First-principles data

* cubic magnesium monoxide [Fm-3m, no. 225], complex of a magnesium-site vacancy and an aluminum atom occupying a magnesium lattice site, charge +1, spin 1, about C2v symmetry, nucleus: O with 6 Mg at 2.08 to 2.14 Å, 2.95 Å from the atom with the most spin, mean of 4 alike: r2SCAN on HSE06 geometries nuclear quadrupole coupling constant of ¹⁷O -0.68 MHz, Voronoi atomic spin population ρ 0.033 electrons
* alpha-aluminum(III) oxide [R-3c, no. 167], rhenium atom occupying an aluminum lattice site, charge +2, spin 1, about C1 symmetry, nucleus: O with 3 Al at 1.88 to 2.05 Å and 1 Re at 1.95 Å, 1.95 Å from the atom with the most spin: r2SCAN on HSE06 geometries nuclear quadrupole coupling constant of ¹⁷O -2.93 MHz, Voronoi atomic spin population ρ 0.132 electrons
* c-diindium trioxide, complex of a zinc atom occupying an indium lattice site and a titanium atom occupying an indium lattice site, charge +1, spin 1/2, on the In site with 6 O at a mean 2.19 Å and the In site with 6 O at a mean 2.19 Å, about C1 symmetry, nucleus: O with 4 In at 2.15 to 2.29 Å, 2.66 Å from the atom with the most spin: r2SCAN on HSE06 geometries (remark: a lower, rearranged state exists) nuclear quadrupole coupling constant of ¹⁷O -1.37 MHz, Voronoi atomic spin population ρ 0.122 electrons
* monoclinic zirconium(IV) oxide, complex of a magnesium atom occupying a zirconium lattice site and a carbon atom occupying an oxygen lattice site, charge +1, spin 1/2, on the O site with 3 Zr at a mean 2.09 Å, about C1 symmetry, nucleus: O with 1 C at 1.40 Å and 2 Zr at 2.12 to 2.17 Å, 1.4 Å from the atom with the most spin: r2SCAN on HSE06 geometries (remark: this charge is never the stable one) nuclear quadrupole coupling constant of ¹⁷O -6.19 MHz, Voronoi atomic spin population ρ 0.087 electrons
* baddeleyite-type hafnium(IV) oxide, complex of a nitrogen atom occupying an oxygen lattice site and a magnesium atom occupying a hafnium lattice site, charge 0, spin 1/2, on the O site with 3 Hf at a mean 2.08 Å, about C1 symmetry, nucleus: O with 3 Hf at 2.14 to 2.18 Å and 1 Mg at 2.29 Å, 2.67 Å from the atom with the most spin: DD-PBE0 on HSE06 geometries (remark: the sign means little, as η is near 1) nuclear quadrupole coupling constant of ¹⁷O -0.94 MHz
* hafnium zirconate [Pc, no. 7], complex of an yttrium atom occupying a zirconium lattice site and a carbon atom occupying an oxygen lattice site, polar orthorhombic phase, Hf and Zr in alternate (001) planes, charge +2, spin 1/2, on the O site with 2 Hf and 2 Zr at a mean 2.19 Å, about C1 symmetry, nucleus: O with 1 C at 1.39 Å, 2 Zr at 2.19 to 2.36 Å and 1 Hf at 2.27 Å, 1.39 Å from the atom with the most spin: r2SCAN on HSE06 geometries nuclear quadrupole coupling constant of ¹⁷O -6.79 MHz, Voronoi atomic spin population ρ 0.081 electrons
* wurtzite ZnO [P63mc], Cu on Zn's site next to Si on Zn's site, charge +2, spin 1/2, about C1 symmetry, nucleus: O with 4 Zn at 1.96 to 1.98 Å, 4.88 Å from the atom with the most spin: r2SCAN on HSE06 geometries nuclear quadrupole coupling constant of ¹⁷O -0.33 MHz, Voronoi atomic spin population ρ 0.007 electrons
* alpha-quartz silicon(IV) oxide, complex of a zirconium atom occupying a silicon lattice site and a zirconium atom occupying a silicon lattice site, charge -1, spin 1/2, about C1 symmetry, nucleus: O with 1 Si at 1.58 Å and 1 Zr at 1.97 Å, 3.69 Å from the atom with the most spin: r2SCAN on HSE06 geometries (remark: a lower, rearranged state exists) nuclear quadrupole coupling constant of ¹⁷O -2.71 MHz, Voronoi atomic spin population ρ 0.064 electrons